compound, space group, method, remark, result
TiAl3(101) deposited on rhombohedral GeTe(11-20), -, r²SCAN+rVV10 with HSE06 band edges, this method failed a lab check: a barrier's change between two metals on one substrate, electron Schottky barrier 0.412 eV
Eu3InO, Pm-3m, r²SCAN, -, compression modulus 50 GPa
KPrS2(10-14)/ZnTe(100), -, r²SCAN+rVV10, -, work of separation W_sep 0.653 J/m2; shortest interfacial contact distance 2.34 Å; interface dipole -1.45 eV
TaSi2(0001) deposited on ZrS2(0001), -, r²SCAN+rVV10 with HSE06 band edges, this method failed a lab check: a barrier's change between two metals on one substrate, electron Schottky barrier 0.221 eV; hole Schottky barrier 1.45 eV
Sn(100) in contact with SrO(110), -, r²SCAN+rVV10 with HSE06 band edges, -, electron Schottky barrier 1.14 eV
Rh(111)/In4Sn3O12(001), -, r²SCAN+rVV10, -, shortest interfacial contact distance 2.02 Å; interface dipole -0.194 eV
Ba0.5Pb0.5Hf0.75Ti0.25O3–LaScO3 heterointerface grown on KNbO3(001), -, a dielectric-dependent hybrid+SOC, -, VBO (Ba0.5Pb0.5Hf0.75Ti0.25O3 − LaScO3) 0.735 eV; calculated E_g(Ba0.5Pb0.5Hf0.75Ti0.25O3) 3.67 eV; calculated E_g(LaScO3) 6.20 eV
"P63/mmc C(0001) on I-42d CaGeN2(100), fit 2", -, r²SCAN+rVV10, -, shortest interfacial contact distance 2.81 Å; interface dipole -0.850 eV
"Fm-3m PbSe(100) on F-43m DyNiSb(110), fit 3", -, r²SCAN+rVV10, -, work of separation W_sep 1.32 J/m2; shortest interfacial contact distance 2.47 Å; interface dipole 0.113 eV
Y2Si, Cmcm, r²SCAN, -, volume per atom 26.1 Å³/atom
ZnSe(110)/SrTe(100), -, r²SCAN+rVV10, -, work of separation W_sep 0.283 J/m2; shortest interfacial contact distance 2.75 Å; interface dipole 0.888 eV
InP/In0.5Ga0.5As on InAs0.25P0.75(001), -, HSE06+SOC, -, CBO (In0.5Ga0.5As − InP) -0.316 eV; VBO (InP − In0.5Ga0.5As) -0.425 eV; calculated E_g(InP) 1.30 eV; calculated E_g(In0.5Ga0.5As) 0.555 eV